- InGaZnO₄ quenched into the amorphous state at 270 K ps⁻¹, In atom (bonded to 6 O; 2.89 Å from the defect) at interstitial H (charge +1; as a hydroxyl; nearest metals Ga at 2.5 Å, Ga at 2.6 Å, Ga at 2.7 Å, In at 2.8 Å and Zn at 2.8 Å): DFT (r2SCAN) (remark: such values missed their lab check, which had only other elements; a learned potential made the glass) ¹¹⁵In C_Q -272 MHz, quadrupolar asymmetry parameter ηQ 0.52